First-principles data

## NbNi<sub>6</sub>Sn [P4/mmm]
BEEF-vdW results
formation energy: -0.24 eV/atom

## calcium gallate [Cmcm]
HSE06 hybrid DFT results
computed smallest direct gap: 4.358 eV

## SrCa<sub>2</sub>As<sub>2</sub> [P-3m1]
rMGGAC results
remark: doubtful: the run may have ended in a false, metastable or unconverged electronic or spin state
hole mass (harmonic mean over directions): 0.673 m_e

## Ba<sub>4</sub>N<sub>2</sub>BrI [R-3m]
HSE06 hybrid DFT results
computed smallest direct gap: 1.963 eV
hole mass (harmonic mean over directions): 1.578 m_e

## LiLuTe<sub>2</sub> [R-3m]
r2SCAN-L results
formation energy: -1.40 eV/atom

## MnGaSi [I4/mmm]
DFT (PBEsol) results
computed band gap: 0.00 eV

## LiNaSO<sub>4</sub> [I-4]
PBEsol+D3 results
shear modulus (Hill average): 9.48 GPa
Young's modulus (Hill average): 26.32 GPa
elastic constant C11: 58.20 GPa
elastic constant C12: 31.12 GPa
elastic constant C13: 34.01 GPa

## NaCuHgSnSSe<sub>3</sub> [P1]
HSE06 hybrid DFT results
formation energy: -0.55 eV/atom

## Ba<sub>2</sub>SrCu<sub>6</sub>Al<sub>3</sub> [C2/m]
MACE-MPA-0 (machine-learned potential) results
formation energy: -0.22 eV/atom

## FeNi2Te4 [C2/m]
r2SCAN meta-GGA results
lowest optical phonon at the zone centre (negative if imaginary): 59.26 cm⁻¹

## NaZnSeH [R-3m], -1.5% biaxial strain in the (11-20) plane
DFT (PBEsol) results
lowest optical phonon at the zone centre (negative if imaginary): 50.35 cm⁻¹
mean electronic relative permittivity: 5.260
long-wavelength refractive index (mean over directions): 2.293

## KLi<sub>2</sub>SeCl [I4mm]
vdW-DF2 results
computed smallest direct gap: 2.599 eV

## magnesium boron nitride [P4/mmm]
DFT (PBEsol) results
computed band gap: 0.15 eV

## Tl2H2TeSe [P-1]
N12 results
computed band gap: 0.48 eV

## Sc<sub>6</sub>NiRu<sub>2</sub>Ir<sub>3</sub> [C2/m], +3% uniaxial strain along [010]
r2SCAN meta-GGA results
density of states within about 0.4 eV of the Fermi level: 0.339 states/eV per atom
energy relative to the unstrained cell: 9.551 meV/atom
uniaxial stress, positive in tension: 6.137 GPa

## HfFeCoGa [F-43m]
DFT (PBEsol) results
lowest optical phonon at the zone centre (negative if imaginary): 194.6 cm⁻¹